First-principles data

ordered Ge0.5Sn0.5Se2, two-dimensional structure / GGA-PBE (remark: doubtful: the gap is so narrow that the bands may be inverted) / mean electron mass: 0.37 m_e
ordered Ge0.0625Si0.9375 (space group No. 38) / r²SCAN (remark: doubtful) / mean electron mass: 0.26 m_e
scheelite zirconium orthogermanate, +2.25% axial strain in the [001] direction / GGA-PBEsol / mean electron mass: 0.84 m_e
YSc2InN4 (space group No. 119), -0.8% axial strain in the [110] direction / GGA-PBEsol / mean electron mass: 0.27 m_e
Ca2Mg2OF6 (space group No. 59), biaxially strained by +2% in the (001) plane / GGA-PBEsol / mean electron mass: 0.50 m_e
Na2GeO3 (sodium metagermanate) (space group No. 36), external pressure of 10 GPa / r²SCAN / mean electron mass: 0.44 m_e
cubic potassium hexabromostannate(IV) / r2SCAN+rVV10 / mean electron mass: 0.37 m_e
WMoTe4 (space group P-3m1), -0.75% biaxial strain in the (0001) plane / rev-vdW-DF2 / mean electron mass: 0.47 m_e